Relaxed structures from a DFT study of an O vacancy holding one H in amorphous In-Sn-Zn oxide (In:Sn:Zn = 1:1:1)

They can include metastable forms and reference structures, such as a clean host or a free molecule. Learned potentials proposed many of the starting structures, and made any amorphous part.

A periodic cell (HIn20O89Sn20Zn20, charge +1), relaxed in r2SCAN:
150
Lattice="12.3231 0 0 0 12.3231 0 0 0 12.3231" pbc="T T T"
O 1.088 6.477 0
Zn 7.047 8.45 0.045
O 0.79 10.578 0.082
O 10.399 10.802 0.076
Zn 2.58 11.295 0.378
Zn 8.716 11.822 0.357
In 5.306 5.147 0.535
Zn 10.321 2.19 0.557
O 7.559 4.841 0.813
O 2.191 1.199 0.887
O 5.287 3.119 1.004
O 5.63 7.323 1.003
O 2.55 8.467 0.96
In 7.289 2.697 1.121
O 10.484 5.692 1.083
O 11.871 0.318 1.216
O 8.602 8.351 1.229
O 2.794 4.841 1.292
O 8.838 1.236 1.429
In 4.321 1.279 1.361
O 11.745 8.6 1.372
O 6.264 0.547 1.561
Sn 11.733 10.653 1.661
O 11.523 2.969 1.857
In 8.723 6.337 1.876
In 5.771 10.687 1.934
O 3.743 11.266 1.881
O 7.947 10.996 2.022
Sn 0.694 1.657 2.193
In 2.246 6.696 2.224
Zn 11.358 4.79 2.532
O 5.02 5.274 2.715
Sn 7.665 0.453 3.043
Sn 5.535 7.341 3.068
Zn 8.614 9.446 3.127
O 0.172 6.324 3.244
Zn 2.834 9.924 3.22
O 0.818 10.076 3.193
O 10.541 10.312 3.232
In 3.374 3.891 3.28
O 3.625 8.07 3.279
O 6.378 9.174 3.345
O 4.107 1.805 3.402
O 7.397 2.737 3.365
O 1.453 2.981 3.517
O 7.366 6.246 3.474
In 11.551 8.193 3.47
O 9.588 7.595 3.747
O 9.701 4.777 3.754
O 0.557 0.548 3.965
O 2.547 5.681 4.081
O 9.178 0.72 4.247
In 6.277 4.42 4.188
O 6.126 11.934 4.162
In 9.345 2.839 4.433
In 11.962 11.085 4.679
O 3.332 11.157 4.722
Sn 4.457 0.542 4.939
Zn 0.762 5.428 4.868
O 5.305 6.751 4.978
Sn 8.952 6.157 5.101
O 4.422 4.005 5.211
Zn 6.504 10.156 5.238
O 8.396 10.461 5.196
Sn 0.819 2.087 5.318
O 11.164 2.405 5.293
O 11.531 8.863 5.529
In 3.298 6.876 5.641
O 2.356 8.784 5.721
O 7.324 5.041 5.925
O 2.853 1.553 5.999
O 0.92 3.965 6.039
O 8.14 7.718 6.155
In 8.995 0.209 6.27
O 10.817 11.397 6.322
O 5.64 1.771 6.376
O 8.645 2.403 6.407
In 9.616 9.343 6.419
O 10.218 5.5 6.536
Sn 3.467 10.217 6.536
O 1.389 6.39 6.639
Zn 0.683 8.245 6.608
O 5.523 9.1 6.598
Sn 6.251 7.091 6.68
O 4.88 11.662 6.663
Sn 4.083 3.048 6.927
O 0.362 1.183 7.133
Zn 10.757 2.439 7.186
In 7.229 3.518 7.507
O 4.409 6.652 7.453
O 2.087 11.444 7.688
O 7.627 11.847 7.67
Sn 1.051 4.769 7.928
Sn 5.821 0.429 8.072
O 2.378 3.207 8.058
Zn 11.469 11.92 8.077
Sn 2.082 1.111 8.157
O 5.272 4.021 8.166
O 10.03 0.942 8.275
O 6.894 6.302 8.43
O 0.564 8.823 8.449
H 7.305 9.096 8.419
O 3.413 9.379 8.375
O 9.776 10.057 8.446
O 11.611 3.655 8.457
Sn 10.241 5.381 8.543
O 4.061 1.337 8.614
Zn 5.283 9.308 8.721
O 9.605 7.333 8.794
O 12.136 6.105 8.945
O 8.635 3.99 8.963
O 6.782 1.87 9.143
Zn 1.478 7.268 9.249
Zn 11.049 8.684 9.246
O 2.39 5.582 9.399
In 4.824 5.814 9.376
Sn 1.859 10.248 9.374
Sn 8.106 10.804 9.389
O 5.957 11.104 9.431
Sn 7.762 7.697 9.575
O 12.297 11.089 9.618
In 8.893 1.736 9.865
O 1.22 1.264 10.009
O 5.523 7.952 10.1
Zn 12.182 2.748 10.158
Zn 5.22 2.665 10.396
O 10.022 5.108 10.577
O 2.128 8.569 10.617
O 6.073 4.495 10.772
O 8.251 9.306 10.797
O 2.969 11.215 10.78
O 8.464 12.176 10.762
O 3.419 3.344 10.986
O 10.854 1.614 11.078
Sn 8.078 4.734 11.062
O 11.411 8.104 11.114
Zn 4.956 11.453 11.079
Zn 2.735 1.553 11.191
O 0.489 4.104 11.343
O 7.847 6.726 11.281
In 11.849 12.124 11.325
O 3.972 6.13 11.44
O 4.619 0.965 11.547
Sn 2.322 4.888 11.542
O 8.471 2.836 11.626
In 11.546 5.824 11.655
In 4.155 8.238 11.83
Sn 0.835 8.493 12.196
Zn 9.899 8.86 12.184
O 5.525 9.902 12.274

A periodic cell (HIn20O89Sn20Zn20, charge +1), relaxed in HSE06:
150
Lattice="12.3231 0 0 0 12.3231 0 0 0 12.3231" pbc="T T T"
Zn 7.03 8.414 0.003
O 0.779 10.566 0.092
O 10.396 10.801 0.106
Zn 2.57 11.309 0.39
Zn 8.689 11.805 0.358
In 5.33 5.15 0.519
Zn 10.44 2.028 0.666
O 7.585 4.854 0.769
O 2.216 1.182 0.925
O 5.348 3.115 0.927
O 5.625 7.305 1.007
O 2.527 8.409 0.956
In 7.345 2.732 1.098
O 10.497 5.696 1.119
O 8.588 8.333 1.205
O 11.892 0.306 1.253
O 2.741 4.845 1.317
O 8.825 1.235 1.41
In 4.351 1.311 1.353
O 11.763 8.595 1.389
O 6.254 0.521 1.555
Sn 11.745 10.635 1.673
O 11.595 2.945 1.896
In 8.722 6.333 1.866
In 5.763 10.676 1.915
O 3.743 11.222 1.886
O 7.931 11.005 2.032
Sn 0.744 1.628 2.24
In 2.257 6.692 2.252
Zn 11.354 4.772 2.562
O 5.018 5.254 2.701
Sn 7.635 0.47 3.033
Sn 5.538 7.33 3.064
Zn 8.6 9.431 3.093
Zn 2.837 9.938 3.244
O 0.809 10.105 3.202
O 10.539 10.292 3.226
O 7.4 2.736 3.335
In 3.366 3.903 3.305
O 0.187 6.336 3.258
O 3.639 8.063 3.274
O 6.373 9.168 3.324
O 4.124 1.813 3.389
O 7.356 6.239 3.444
In 11.53 8.178 3.475
O 1.484 2.953 3.56
O 9.579 7.566 3.743
O 9.699 4.749 3.777
O 0.554 0.55 4.001
O 2.563 5.692 4.107
O 9.13 0.729 4.248
In 6.28 4.412 4.169
O 6.123 11.96 4.17
In 9.322 2.833 4.474
In 11.934 11.088 4.67
O 3.344 11.177 4.742
Sn 4.456 0.56 4.94
Zn 0.778 5.455 4.896
O 5.318 6.754 4.981
Sn 8.941 6.137 5.101
O 4.441 3.986 5.193
Zn 6.502 10.183 5.213
O 8.399 10.47 5.229
Sn 0.804 2.099 5.342
O 11.147 2.372 5.311
O 11.521 8.86 5.526
In 3.307 6.905 5.647
O 2.377 8.808 5.738
O 7.367 4.979 5.869
O 2.859 1.569 5.994
O 0.861 3.974 6.055
O 8.132 7.707 6.134
In 8.994 0.19 6.265
O 10.823 11.412 6.324
O 5.636 1.767 6.362
O 8.64 2.375 6.431
In 9.611 9.33 6.413
O 10.205 5.518 6.541
O 1.411 6.397 6.642
Zn 0.694 8.258 6.612
O 5.518 9.134 6.586
Sn 3.467 10.252 6.553
Sn 6.23 7.167 6.674
O 4.876 11.685 6.674
Sn 4.104 3.051 6.915
O 0.389 1.197 7.146
Zn 10.741 2.459 7.204
In 7.24 3.533 7.5
O 4.406 6.699 7.452
O 2.097 11.469 7.709
O 7.633 11.87 7.684
Sn 1.058 4.777 7.929
O 2.396 3.231 8.016
Sn 5.827 0.448 8.065
O 5.29 4.061 8.108
Zn 11.516 11.982 8.057
Sn 2.11 1.136 8.152
O 10.043 0.959 8.309
O 6.879 6.348 8.387
H 7.284 9.087 8.398
O 3.409 9.416 8.38
O 9.738 10.027 8.428
O 11.616 3.666 8.475
Sn 10.256 5.391 8.54
O 0.572 8.837 8.455
O 4.077 1.363 8.596
O 9.614 7.328 8.786
Zn 5.264 9.312 8.758
O 8.623 4.067 8.939
O 12.141 6.112 8.903
O 6.788 1.88 9.127
Zn 11.052 8.687 9.245
Zn 1.468 7.269 9.277
O 2.384 5.576 9.405
In 4.825 5.827 9.359
Sn 1.855 10.261 9.379
Sn 8.092 10.795 9.369
O 5.961 11.117 9.423
Sn 7.782 7.695 9.538
O 12.302 11.106 9.611
In 8.877 1.694 9.878
O 1.244 1.283 9.981
O 5.493 7.937 10.112
Zn 12.174 2.725 10.174
Zn 5.232 2.669 10.47
O 10.024 5.122 10.574
O 2.116 8.592 10.625
O 6.061 4.525 10.736
O 8.236 9.297 10.764
O 2.95 11.224 10.786
O 8.467 12.139 10.753
O 3.408 3.343 11.022
Sn 8.07 4.732 11.002
O 10.863 1.573 11.127
O 11.404 8.12 11.122
Zn 4.94 11.441 11.07
Zn 2.727 1.552 11.197
O 7.835 6.716 11.227
In 11.816 12.071 11.33
O 0.492 4.088 11.351
O 8.384 2.834 11.543
O 3.964 6.111 11.457
O 4.609 0.955 11.554
Sn 2.314 4.885 11.554
In 11.535 5.775 11.689
In 4.138 8.21 11.843
O 1.069 6.473 12.244
Sn 0.822 8.479 12.195
Zn 9.89 8.859 12.176
O 5.504 9.879 12.271

A periodic cell (HIn20O89Sn20Zn20, net moment 1 μB), relaxed in r2SCAN:
150
Lattice="12.3231 0 0 0 12.3231 0 0 0 12.3231" pbc="T T T"
O 0.763 10.587 0.051
O 10.363 10.862 0.109
Zn 6.971 8.709 0.157
Zn 2.493 11.403 0.338
Zn 8.744 11.971 0.334
Zn 10.279 2.502 0.477
In 5.216 5.155 0.51
O 2.128 1.221 0.824
O 7.383 4.682 0.886
O 10.584 6.12 0.954
O 5.624 7.39 0.966
O 2.375 8.273 0.978
O 11.88 0.369 1.192
In 7.066 2.626 1.238
O 4.99 3.211 1.338
O 2.492 4.914 1.347
O 8.54 8.421 1.254
In 4.208 1.252 1.377
O 8.842 1.348 1.437
O 11.689 8.676 1.38
In 8.603 6.316 1.513
O 6.218 0.633 1.626
Sn 11.741 10.726 1.664
O 3.671 11.294 1.85
O 11.484 3.076 1.896
In 5.713 10.772 1.983
O 7.918 11.057 1.961
Sn 0.647 1.745 2.15
Zn 11.331 4.981 2.33
In 2.248 6.725 2.403
O 4.943 5.426 2.685
Sn 5.516 7.411 3.047
Sn 7.701 0.442 3.069
Zn 8.608 9.505 3.118
In 3.402 3.858 3.189
Zn 2.8 9.962 3.21
O 0.817 10.118 3.186
O 10.552 10.458 3.236
O 7.412 6.338 3.334
O 0.179 6.392 3.276
O 3.623 8.15 3.265
O 6.321 9.226 3.317
O 3.959 1.702 3.405
O 7.371 2.8 3.43
O 1.457 3.004 3.494
In 11.607 8.289 3.475
O 9.704 4.854 3.604
O 0.491 0.609 3.929
O 9.642 7.83 3.853
In 6.275 4.527 4.139
O 6.089 11.895 4.075
O 2.56 5.64 4.173
O 9.114 0.811 4.359
In 9.369 2.939 4.373
O 3.29 11.109 4.75
In 11.957 11.169 4.703
Sn 4.427 0.484 4.905
Zn 0.718 5.44 4.893
Sn 8.941 6.27 4.889
O 5.348 6.768 4.974
O 8.351 10.388 4.994
O 4.475 3.969 5.119
Sn 0.797 2.115 5.291
Zn 6.485 10.173 5.263
O 11.135 2.479 5.356
O 11.674 9.027 5.524
In 3.331 6.769 5.738
O 2.435 8.686 5.779
O 7.378 5.165 5.863
O 2.871 1.524 5.972
O 0.996 3.956 6.02
O 5.63 1.64 6.248
O 10.354 5.61 6.262
O 8.284 7.673 6.291
In 9.639 9.465 6.267
O 10.736 11.452 6.346
In 9.046 0.474 6.416
O 8.694 2.684 6.448
O 5.601 9.023 6.625
Sn 3.514 10.151 6.555
O 4.98 11.529 6.578
O 1.295 6.369 6.691
Sn 6.336 7.047 6.697
Zn 0.748 8.286 6.66
Sn 4.182 2.984 6.837
O 0.458 1.07 7.024
Zn 10.624 2.834 7.235
O 4.471 6.627 7.489
O 7.68 11.754 7.601
In 7.364 3.812 7.658
O 2.139 11.388 7.674
Sn 1.106 4.679 7.947
Sn 10.595 6.706 7.891
Sn 5.857 0.362 7.976
O 2.518 3.178 8.008
O 5.325 4.029 8.046
Zn 11.557 12.181 8.004
Sn 2.149 1.094 8.087
O 10.048 1.094 8.245
O 6.955 6.177 8.437
O 3.51 9.377 8.419
O 9.661 9.85 8.407
O 11.913 3.471 8.458
O 0.669 8.796 8.531
H 7.283 8.9 8.532
O 4.105 1.216 8.561
Zn 5.362 9.172 8.735
O 6.783 1.804 8.985
O 12.084 6.013 9.053
O 8.636 3.813 9.28
O 2.386 5.538 9.366
In 4.668 5.673 9.389
Zn 11.248 9.35 9.366
Sn 1.949 10.255 9.385
Sn 8.046 10.664 9.364
O 5.96 11.047 9.399
O 9.529 6.755 9.525
Zn 1.378 7.197 9.537
O 12.248 11.123 9.542
Sn 7.65 7.471 9.823
O 1.265 1.205 9.94
In 8.805 1.693 9.895
Zn 12.148 2.621 10.152
O 5.536 7.819 10.165
Zn 5.53 2.514 10.558
O 2.192 8.662 10.698
O 8.489 12.062 10.688
O 5.919 4.539 10.765
O 8.153 9.201 10.849
O 2.969 11.318 10.761
O 11.347 8.425 11.039
Zn 4.945 11.486 11.026
Zn 2.774 1.622 11.092
O 10.74 1.551 11.071
O 3.414 3.409 11.082
Sn 7.957 4.466 11.115
In 11.245 5.593 11.289
In 11.787 12.113 11.327
O 0.394 3.966 11.391
O 7.491 2.481 11.492
O 3.827 6.135 11.511
O 7.896 6.471 11.515
O 4.645 0.994 11.571
Sn 2.178 4.86 11.603
O 9.842 4.079 11.669
O 0.841 6.499 11.652
In 4.086 8.215 11.882
Sn 0.718 8.455 12.179
Zn 9.884 8.892 12.247
O 5.414 9.966 12.293

A periodic cell (HIn20O89Sn20Zn20, net moment 1 μB), relaxed in HSE06:
150
Lattice="12.3231 0 0 0 12.3231 0 0 0 12.3231" pbc="T T T"
Zn 6.948 8.67 0.124
O 0.759 10.578 0.06
O 10.354 10.858 0.138
Zn 2.478 11.432 0.344
Zn 8.732 11.975 0.347
Zn 10.294 2.49 0.482
In 5.219 5.146 0.505
O 2.141 1.223 0.852
O 7.397 4.698 0.877
O 10.57 6.085 0.977
O 5.603 7.363 0.966
O 2.366 8.233 0.959
O 11.905 0.341 1.208
O 8.522 8.412 1.224
In 7.086 2.641 1.254
O 5.026 3.208 1.307
In 4.222 1.269 1.379
O 2.491 4.92 1.357
O 11.711 8.667 1.388
O 8.836 1.346 1.461
In 8.602 6.33 1.529
O 6.221 0.641 1.634
Sn 11.753 10.705 1.669
O 3.676 11.292 1.85
O 11.522 3.065 1.88
In 5.703 10.767 1.97
O 7.895 11.058 1.965
Sn 0.655 1.727 2.162
Zn 11.314 4.965 2.372
In 2.243 6.718 2.411
O 4.938 5.408 2.689
Sn 5.495 7.397 3.039
Sn 7.681 0.431 3.071
Zn 8.596 9.483 3.104
In 3.394 3.863 3.225
O 3.609 8.141 3.247
Zn 2.796 9.974 3.227
O 0.802 10.13 3.201
O 10.548 10.447 3.22
O 7.397 6.333 3.328
O 0.19 6.404 3.287
O 6.288 9.213 3.284
O 3.984 1.714 3.404
O 7.367 2.823 3.432
O 1.467 2.976 3.509
In 11.592 8.284 3.475
O 9.697 4.826 3.642
O 9.64 7.765 3.771
O 0.467 0.613 3.941
In 6.274 4.531 4.133
O 6.075 11.891 4.069
O 2.573 5.647 4.191
O 9.037 0.817 4.399
In 9.33 2.936 4.418
In 11.908 11.178 4.685
O 3.3 11.118 4.766
Sn 4.428 0.488 4.903
Zn 0.734 5.461 4.91
Sn 8.932 6.271 4.881
O 5.339 6.787 4.971
O 8.347 10.327 4.969
O 4.492 3.958 5.123
Zn 6.475 10.155 5.234
Sn 0.774 2.119 5.294
O 11.103 2.431 5.367
O 11.639 9.023 5.517
O 7.373 5.178 5.844
In 3.338 6.787 5.753
O 2.455 8.701 5.799
O 2.879 1.531 5.96
O 0.918 3.957 6.026
O 5.635 1.623 6.237
O 10.324 5.625 6.266
O 8.279 7.679 6.255
In 9.622 9.486 6.289
O 10.723 11.469 6.341
In 9.054 0.514 6.453
O 8.688 2.711 6.484
Zn 0.749 8.307 6.649
O 5.605 9.02 6.625
Sn 3.51 10.177 6.572
O 4.98 11.531 6.586
O 1.314 6.374 6.695
Sn 6.339 7.062 6.681
Sn 4.212 2.971 6.834
O 0.478 1.075 7.017
Zn 10.648 2.85 7.248
O 4.49 6.615 7.486
O 7.69 11.767 7.602
In 7.381 3.882 7.665
O 2.148 11.403 7.691
Sn 1.116 4.684 7.944
Sn 10.61 6.707 7.877
Sn 5.865 0.364 7.968
O 2.535 3.199 7.953
O 5.345 4.021 8.037
Zn 11.569 12.198 8.001
Sn 2.17 1.112 8.062
O 10.057 1.113 8.261
O 6.975 6.184 8.401
O 3.509 9.402 8.423
O 9.654 9.874 8.409
O 4.118 1.235 8.519
O 11.943 3.474 8.474
O 0.672 8.82 8.523
H 7.299 8.894 8.505
Zn 5.358 9.166 8.735
O 6.784 1.769 9.013
O 12.086 6.012 9.028
O 8.616 3.814 9.298
O 2.386 5.537 9.361
In 4.665 5.653 9.383
Zn 11.251 9.363 9.362
Sn 1.947 10.262 9.39
Sn 8.042 10.675 9.364
O 5.971 11.051 9.392
O 9.528 6.827 9.473
Zn 1.362 7.197 9.532
O 12.256 11.143 9.557
Sn 7.65 7.473 9.793
O 1.317 1.228 9.901
In 8.803 1.699 9.9
Zn 12.184 2.6 10.158
O 5.545 7.804 10.158
Zn 5.575 2.493 10.577
O 2.18 8.663 10.694
O 8.512 12.061 10.683
O 5.926 4.538 10.762
O 8.134 9.203 10.823
O 2.959 11.306 10.767
O 11.358 8.463 11.046
Zn 4.931 11.469 11.019
O 10.761 1.534 11.077
Zn 2.793 1.639 11.084
O 3.409 3.428 11.099
Sn 7.96 4.471 11.125
In 11.743 12.076 11.348
O 0.419 3.958 11.403
In 11.274 5.537 11.354
O 7.514 2.489 11.509
O 3.83 6.126 11.508
O 7.91 6.469 11.473
O 4.644 0.985 11.578
Sn 2.184 4.869 11.617
O 0.829 6.497 11.643
O 9.844 4.065 11.66
In 4.071 8.195 11.883
Sn 0.717 8.453 12.175
Zn 9.867 8.898 12.225
O 5.393 9.941 12.293

A periodic cell (HIn20O89Sn20Zn20, charge -1), relaxed in r2SCAN:
150
Lattice="12.3231 0 0 0 12.3231 0 0 0 12.3231" pbc="T T T"
O 5.456 9.992 0.002
O 10.425 10.878 0.069
Zn 7.006 8.741 0.156
Zn 2.688 10.753 0.371
Zn 8.804 11.961 0.354
Zn 10.25 2.514 0.454
In 5.157 5.103 0.506
O 2.456 8.483 0.828
O 2.136 1.625 0.932
O 7.343 4.648 0.882
O 10.461 6.178 0.893
O 5.677 7.382 0.966
O 11.986 0.378 1.185
In 7.027 2.593 1.218
O 2.636 4.959 1.299
O 8.562 8.463 1.278
O 11.747 8.673 1.328
In 4.152 1.174 1.413
O 8.838 1.35 1.433
O 4.956 3.166 1.383
In 8.49 6.345 1.463
Sn 11.814 10.724 1.607
O 6.196 0.614 1.651
O 11.426 3.097 1.902
O 3.702 11.297 1.869
In 5.759 10.759 2.028
O 7.95 11.074 2.003
Sn 0.619 1.822 2.208
Zn 11.218 5.019 2.211
In 2.259 6.785 2.262
O 4.985 5.409 2.685
Sn 5.533 7.4 3.045
Sn 7.707 0.476 3.082
In 3.42 3.848 3.121
O 0.191 6.355 3.12
O 3.64 8.169 3.11
O 0.877 10.2 3.102
Zn 8.661 9.527 3.161
O 10.591 10.439 3.162
O 7.418 6.323 3.349
Zn 2.815 9.949 3.282
O 3.911 1.681 3.439
O 7.371 2.757 3.429
In 11.589 8.244 3.393
O 6.347 9.216 3.361
O 1.386 3.144 3.576
O 9.722 4.836 3.642
O 0.511 0.674 3.968
O 9.666 7.816 3.952
In 6.263 4.484 4.127
O 2.57 5.694 4.073
O 6.124 11.9 4.12
O 9.158 0.798 4.35
In 9.389 2.926 4.399
Zn 0.771 5.102 4.494
In 11.969 11.171 4.64
O 3.306 11.112 4.772
Sn 4.434 0.485 4.935
Sn 8.927 6.223 4.944
O 5.282 6.806 4.969
O 4.42 3.995 5.115
O 8.446 10.377 5.073
Zn 6.574 10.149 5.297
Sn 0.796 2.124 5.396
O 11.137 2.467 5.423
O 11.779 9.066 5.362
O 2.5 8.669 5.673
In 3.285 6.681 5.751
O 7.29 5.132 5.858
O 2.857 1.536 5.998
O 0.961 4.041 6.027
O 8.162 7.669 6.223
O 5.609 1.666 6.253
In 9.746 9.351 6.3
O 10.804 11.423 6.333
In 9.084 0.405 6.406
O 8.645 2.641 6.439
O 10.118 5.448 6.446
Zn 0.774 8.3 6.515
Sn 3.572 10.101 6.542
O 5.59 9.047 6.63
O 4.973 11.55 6.601
Sn 6.291 7.028 6.689
Sn 4.151 2.999 6.838
O 1.464 6.455 6.947
O 0.491 1.063 7.111
Zn 10.504 2.947 7.259
O 4.459 6.599 7.497
O 7.667 11.773 7.612
In 7.362 3.833 7.651
O 2.256 11.411 7.728
Sn 10.597 6.834 7.839
Sn 5.859 0.379 7.979
O 2.473 3.181 8.011
Sn 1.054 4.686 7.979
Zn 11.542 12.169 8.015
O 5.308 4.013 8.053
Sn 2.169 1.093 8.181
O 10.033 1.085 8.243
O 6.933 6.164 8.445
O 0.65 8.911 8.361
O 3.492 9.269 8.374
O 9.684 9.967 8.435
O 11.882 3.455 8.454
H 7.332 8.877 8.532
O 4.123 1.259 8.599
Zn 5.363 9.194 8.737
O 6.759 1.802 9.013
O 12.091 6.065 9.055
Zn 1.503 7.245 9.094
O 8.621 3.773 9.279
Zn 11.274 9.36 9.328
O 2.373 5.516 9.425
In 4.677 5.648 9.394
Sn 1.962 10.21 9.351
Sn 8.049 10.673 9.378
O 5.957 11.042 9.401
O 9.54 6.658 9.53
O 12.292 11.126 9.543
Sn 7.703 7.45 9.809
In 8.782 1.663 9.894
O 1.271 1.185 10.054
O 5.564 7.848 10.148
Zn 12.081 2.64 10.156
Zn 5.462 2.506 10.529
O 2.097 8.501 10.538
O 8.415 12.064 10.732
O 5.912 4.513 10.766
O 3.083 11.03 10.811
O 8.178 9.186 10.852
O 11.323 8.353 10.98
Zn 4.986 11.528 11.04
O 10.731 1.529 11.078
O 3.427 3.467 11.069
Sn 7.952 4.448 11.113
In 11.203 5.682 11.201
Zn 2.685 1.737 11.277
O 0.375 4.021 11.309
In 11.931 12.172 11.319
O 7.483 2.467 11.494
Sn 2.153 4.919 11.547
O 3.851 6.158 11.488
O 7.844 6.46 11.521
O 4.568 0.999 11.594
O 9.85 4.092 11.649
In 4.173 8.206 11.807
O 0.792 6.424 12.032
Sn 0.717 8.408 12.064
Zn 9.913 8.9 12.249
O 0.799 10.559 12.293

A periodic cell (HIn20O89Sn20Zn20, charge -1), relaxed in HSE06:
150
Lattice="12.3231 0 0 0 12.3231 0 0 0 12.3231" pbc="T T T"
O 0.769 10.577 0.035
Zn 6.96 8.593 0.091
O 10.365 10.857 0.129
Zn 2.487 11.421 0.346
Zn 8.756 11.984 0.377
Zn 10.305 2.522 0.455
In 5.197 5.13 0.499
O 2.148 1.206 0.862
O 7.391 4.696 0.887
O 10.561 6.098 0.909
O 2.365 8.227 0.939
O 5.59 7.35 0.967
O 11.908 0.343 1.193
O 8.528 8.403 1.233
In 7.088 2.637 1.253
O 5.02 3.194 1.321
O 2.469 4.918 1.34
In 4.231 1.246 1.389
O 11.723 8.664 1.369
O 8.85 1.36 1.472
O 6.234 0.627 1.633
In 8.619 6.317 1.559
Sn 11.775 10.705 1.652
O 3.716 11.29 1.832
O 11.539 3.069 1.857
In 5.744 10.746 1.96
O 7.924 11.062 1.997
Sn 0.655 1.719 2.161
Zn 11.32 4.977 2.293
In 2.253 6.72 2.391
O 4.924 5.399 2.68
Sn 5.503 7.391 3.037
Sn 7.687 0.448 3.082
Zn 8.626 9.476 3.138
O 0.843 10.185 3.136
In 3.387 3.853 3.213
O 3.62 8.15 3.217
Zn 2.819 9.985 3.215
O 10.566 10.422 3.197
O 7.384 6.315 3.329
O 0.189 6.389 3.251
O 6.315 9.204 3.294
O 3.999 1.7 3.412
O 7.36 2.794 3.434
In 11.59 8.27 3.445
O 1.471 2.966 3.507
O 9.691 4.816 3.61
O 9.654 7.719 3.787
O 0.452 0.619 3.941
In 6.258 4.51 4.114
O 6.11 11.886 4.095
O 2.57 5.647 4.165
O 9.057 0.809 4.404
In 9.332 2.934 4.424
In 11.924 11.16 4.673
O 3.338 11.102 4.765
Sn 4.447 0.481 4.917
Zn 0.736 5.451 4.875
Sn 8.934 6.226 4.915
O 5.308 6.784 4.962
O 8.424 10.287 5.033
O 4.474 3.958 5.116
Zn 6.544 10.135 5.247
Sn 0.763 2.118 5.301
O 11.099 2.437 5.376
O 11.74 9.068 5.426
In 3.322 6.77 5.749
O 7.328 5.142 5.823
O 2.482 8.696 5.799
O 2.889 1.529 5.96
O 0.915 3.964 6.01
O 5.639 1.638 6.245
O 8.186 7.666 6.187
In 9.706 9.399 6.35
O 10.186 5.521 6.373
O 10.753 11.444 6.352
In 9.081 0.48 6.457
O 8.669 2.694 6.48
Zn 0.759 8.317 6.637
O 5.587 9.033 6.61
Sn 3.564 10.149 6.57
O 4.988 11.549 6.6
O 1.318 6.375 6.659
Sn 6.313 7.052 6.668
Sn 4.208 2.979 6.836
O 0.494 1.057 7.008
Zn 10.588 2.941 7.237
O 4.484 6.612 7.484
In 7.395 3.925 7.648
O 7.687 11.784 7.621
O 2.192 11.404 7.69
Sn 10.609 6.862 7.816
O 2.521 3.206 7.94
Sn 1.089 4.698 7.932
Sn 5.87 0.375 7.974
O 5.348 4.02 8.042
Zn 11.57 12.214 8.002
Sn 2.179 1.111 8.056
O 10.057 1.123 8.261
O 6.983 6.165 8.385
O 3.547 9.403 8.434
O 4.121 1.249 8.531
O 11.942 3.457 8.452
O 0.717 8.847 8.511
H 7.326 8.826 8.495
O 9.654 9.958 8.463
Zn 5.39 9.148 8.756
O 12.086 6.037 8.967
O 6.774 1.748 9.053
O 8.585 3.794 9.305
O 2.389 5.54 9.343
Zn 11.278 9.377 9.333
In 4.666 5.657 9.389
Sn 1.978 10.269 9.381
Sn 8.049 10.706 9.4
O 5.985 11.034 9.403
O 9.57 6.679 9.515
Zn 1.362 7.202 9.508
O 12.279 11.155 9.549
Sn 7.718 7.443 9.766
O 1.324 1.23 9.9
In 8.803 1.704 9.899
Zn 12.184 2.603 10.141
O 5.555 7.774 10.156
Zn 5.59 2.477 10.578
O 2.198 8.666 10.686
O 8.491 12.085 10.728
O 5.91 4.52 10.772
O 8.147 9.188 10.814
O 2.98 11.309 10.771
O 11.353 8.472 11.025
Zn 4.949 11.462 11.033
O 10.765 1.536 11.07
Zn 2.803 1.633 11.083
O 3.375 3.432 11.122
Sn 7.947 4.478 11.132
In 11.2 5.609 11.187
O 0.367 4.002 11.349
In 11.752 12.08 11.335
O 7.514 2.492 11.522
O 3.814 6.119 11.506
O 7.848 6.481 11.485
O 4.652 0.982 11.584
O 9.834 4.079 11.639
Sn 2.142 4.878 11.598
O 0.805 6.509 11.595
In 4.078 8.187 11.867
Sn 0.72 8.45 12.149
Zn 9.871 8.894 12.23
O 5.421 9.923 12.289
